Calculated properties

optB88-vdW//rev-vdW-DF2 run on HI* + Cl* -> HCl* + I* step on the Ru(0001) slab (remark: not checked against measurements) finished: surface reaction energy ΔE, each adsorbate in its own cell = -0.40 eV
r²SCAN with semicore states run on amorphous form of Ga2O3, O atom (bonded to 3 Ga at 1.83 to 1.93 Å), quenched structure 4, no defects (remark: such values missed their lab check; a learned potential made the glass) finished: ¹⁷O quadrupolar coupling constant C_Q = 4.87 MHz
transition-state theory on rev-vdW-DF2//r²SCAN+rVV10 run on a-Al2O3 slab with 7.2 surface OH per nm², reaction C4H12NSi* + H2O → C4H13NOSi + H* at a full inhibitor layer of bis(dimethylamino)dimethylsilane (bound by SiMe2(NMe2)2 + H* → SiC4H12N* + C2H7N; 1.8 per nm²), 10 Pa gas pressure, 1.11 nm² cell (remark: r2SCAN+rVV10 missed its lab check on layers' densities and losses; a higher saddle may lie on the way; one patch of a glass that a learned potential made; the slab has a lower form; with estimated vibrations) finished: log₁₀ of the net reaction rate per surface site (s⁻¹) at 150 °C, side reactions ignored = -12.8, log₁₀ of the net reaction rate per surface site (s⁻¹) at 250 °C, side reactions ignored = -10.3, log₁₀ of the net reaction rate per surface site (s⁻¹) at 350 °C, side reactions ignored = -8.5, log₁₀ of the net reaction rate per surface site (s⁻¹) at 450 °C, side reactions ignored = -7.2
one-shot HSE06 on r²SCAN+rVV10 orbitals and geometries run on antipolar o-HfO2 (211) film (Pbca, freestanding, 5 cation layers thick), orientation given for a 10.0 × 5.2 × 5.0 Å bulk cell, each surface carrying 4 adsorbed H2O per 89 Å² (remark: not checked against measurements; sensitive to the arrangement of H; the k-mesh can miss a band edge) finished: electron affinity (EA) from the bulk conduction band minimum, higher-vacuum-level face = 1.42 eV, electron affinity (EA) based on the bulk conduction band edge, on the side where the vacuum level is lower = 1.21 eV
r²SCAN run on amorphous InGaZnO4 of low density (5.24 g/cm³), Ga atom (bonded to 4 O; 3.35 Å from the defect) at an O vacancy holding two H (charge +2; as one H on metal and a hydroxyl; the missing O was bonded to 2 In and 2 Zn; nearest metals Zn at 1.9 Å, Zn at 2.0 Å, In at 2.3 Å, In at 2.7 Å and Ga at 3.5 Å) (remark: such values missed their lab check; a learned potential made the glass) finished: ⁷¹Ga C_Q = 12.2 MHz, quadrupolar asymmetry = 0.51
a mean-field microkinetic model on rev-vdW-DF2 (worse than guessing on published processes) run on thermal ALD of Ir on Ir(111) from Ir(acac)3, then O3, doses: 10 Pa for 2 s then 100 Pa for 10 s, with 5 s purges, acac: acetylacetonate (remark: this model missed its lab check; the model has no sink for the precursor's carbon, so any that stays limits growth; no sign that the precursor is stable; saturation is unsure, as dense layers rebuild the surface; rests on which adsorbates are assumed to crowd each other; the precursor may go on decomposing, so the real window may end far lower; the film may be impure; near this end, etching may be this functional's error) finished: maximum ALD window temperature in a 50–400 °C scan = 375 °C
r²SCAN+rVV10 run on anatase-type TiO2 containing 1 interstitial H and 1 Ti-site Ga for every 16 formula units, most stable arrangement identified, P1 cell fully relaxed at 0 GPa, ideal anatase axis convention with a ≤ b (remark: not checked against measurements; includes local shifts around the defects) finished: average polar displacement of Ti along a = 0.010 Å, average Ti polar off-centering along b = 0.007 Å, mean polar displacement Δ_Ti along c = 0.016 Å, ionic polarization calculated from formal charges = 2.4 μC/cm²
rev-vdW-DF2 run on Al(CH3)2/Mo(111) finished: net charge of the adsorbed species by Bader analysis = 0.03 e, work function shift on adsorption at 1 adsorbate per 1.2 nm² = -0.38 eV, harmonic ν_max of the adsorbate = 2964 1/cm
binary-encounter-Bethe (BEB) theory on Hartree-Fock orbitals with an ωB97M-V threshold run on gaseous SiOClBr, name: bromochlorooxosilicon (remark: not checked against measurements) finished: σ_ion (total, electron impact, 100 eV) = 9.86 Å², σ_ion (total, electron impact, 200 eV) = 7.82 Å², σ_ion (total, electron impact, 500 eV) = 4.57 Å², σ_ion (total, electron impact, 1000 eV) = 2.76 Å²
transition-state theory on HSE06//r²SCAN+rVV10 with r²SCAN+rVV10's prefactor run on isolated H atom on bare Si(100) with tilted surface dimers in p(2×2) order (remark: the same calculation in r2SCAN+rVV10 missed its lab check on barriers) finished: hop frequency per pathway in the easiest direction at 25 °C = 2e-18 s⁻¹, hop frequency per pathway in the easiest direction at 100 °C = 3.2e-12 s⁻¹, hop frequency per pathway in the easiest direction at 250 °C = 3.9e-05 s⁻¹, hop frequency per pathway in the easiest direction at 400 °C = 0.34 s⁻¹
HSE06 ΔSCF on r²SCAN+rVV10 geometries run on α-cristobalite SiO2(101) slab with single (Q3) silanols at a coverage of 4.9 nm⁻², surface O atom (bonded to Si, and to W of the adsorbate; 0.1 Å above the adsorbate-free surface's top heavy atom) beside the adsorbed product of the step O-WF5* + NH3 → O-WF4(NH2)* + HF (earlier: WF6 binds at O-H and loses F as HF), coverage 0.61 × 10¹⁴ cm⁻² (remark: its lab check passed, but had no case like this; the product may have lower forms) finished: EB(O 1s) (adsorbate-free surface E_vac = 0, calibrated to one experimental line) = 538.49 eV, O 1s binding energy shift relative to the substrate peak = 0.53 eV
HSE06 run on substitutional C on the Si site near the SiO2/4H-SiC(1-100) interface, site coordinated to 4 C in the 4H-SiC layer, at a distance of 2.8 Å from interface 1 (remark: one site in one model; one charge is only metastable; this method missed its lab check) finished: Fermi level above the 4H-SiC VBM at which charge states 0 and -1 have equal formation energy = 3.49 eV, (0/-1) level below EC of 4H-SiC = -0.36 eV, 0/-1 CTL referenced to the VBM of amorphous SiO2 = 5.64 eV, depth of the (0/-1) defect level below the conduction band edge of amorphous SiO2 = 1.83 eV
HSE06 on r²SCAN geometries run on a-In–Ga–Zn–O with cation ratio In:Ga:Zn = 1:2:1, O atom (bonded to 1 In and 2 Ga at 1.80 to 2.16 Å), quenched structure 4, no defects (remark: such values missed their lab check; a learned potential made the glass) finished: ¹⁷O quadrupolar coupling constant C_Q = 6.57 MHz
transition-state theory on rev-vdW-DF2//r²SCAN+rVV10 run on bare C54-TiSi2(001), tricarbonyl(trimethylenemethane)ruthenium adsorbed on a full inhibitor layer of pyridine (bound by pyridine → C5H4N* + H*; 3.8 per nm²), 1.57 nm² cell, gas at 10 Pa (remark: not checked against measurements; the slab has a lower form; with estimated vibrations) finished: lg θeq for molecular adsorption at 250 °C, with no reactions considered = -8.9
rev-vdW-DF2 run on Si-terminated Mo3Si(110) slab with adsorbed cyclo[CH(SiH)CHCHCHCH] (remark: some starts fell apart, so it may be short-lived) finished: shortest bond from adsorbate Si to surface Si = 2.41 Å, nearest surface Mo distance from adsorbate Si = 2.46 Å, nearest surface Mo distance from adsorbate H = 1.82 Å, d_Si–H of the adsorbed species = 1.70 Å, d_Si–C of the adsorbed species = 1.94 Å, maximum C-C bond length within the adsorbate = 1.49 Å
optB88-vdW//rev-vdW-DF2 run on MoO(OH)Cl adsorbate on the mixed molybdenum/nitrogen termination of beta-Mo2N(001) (remark: the same calculation in rev-vdW-DF2 missed its lab check) finished: E_f (vs. Mo(s), HCl(g), H2O(g), H2(g)) = -3.94 eV
HSE06 on r²SCAN+rVV10 geometries run on ZB ZnO containing indium dopants on 4.17% of cation sites and compensating cation vacancies at a site fraction of 2.08%, zero external stress, random alloy modelled by one Zn45In2O48 SQS (remark: not checked against measurements) finished: VBO vs. wurtzite phase, anion-site alignment = -0.05 eV, conduction-band offset relative to the wurtzite phase, aligned at the anions = -0.12 eV
r²SCAN+rVV10 run on N2H4/β-Si3N4(0001) with 6.0 NH2 and 6.0 NH per nm², molecularly adsorbed at 0.67 per nm² finished: surface deformation energy = 0.06 eV, molecular deformation energy on adsorption = 0.01 eV, interaction energy between the distorted adsorbate and distorted surface = -0.51 eV, dispersion component of the adsorption energy from the nonlocal correlation functional = -0.16 eV, ΔE_ZPE on adsorption = 0.05 eV, highest-frequency harmonic mode of the adsorbate = 3528 1/cm
ωB97M-V//ωB97X-D3(BJ) run on SiH⁻ + H dissociation channel of isolated SiH2⁻ (remark: not checked against measurements) finished: 0 K dissociation energy = 3.13 eV
transition-state theory on optB88-vdW//r²SCAN+rVV10 run on amorphous TiO2 with 4.1 OH per nm², reaction O-[C4H12NSi]* + MoCl5 → O-MoCl4* + [C4H12NSi]Cl* at a full inhibitor layer of bis(dimethylamino)dimethylsilane (bound by SiMe2(NMe2)2 + H* → SiC4H12N* + C2H7N; 2.0 per nm²), less one molecule per cell,, 1.46 nm² cell, gas at 10 Pa (remark: not checked against measurements; an unconfirmed saddle; one patch of a glass that a learned potential made; with estimated vibrations) finished: log k (base 10, k in s⁻¹) for the surface reaction from the adsorbed state at 400 °C = 0.5
r²SCAN-D4//ωB97X-D3(BJ) run on electron-induced heterolytic dissociation W(CO)5(PH3) → W(CO)4(PH3)⁻ + CO⁺ in the gas phase (remark: not checked against measurements) finished: thermochemical threshold at 0 K = 13.99 eV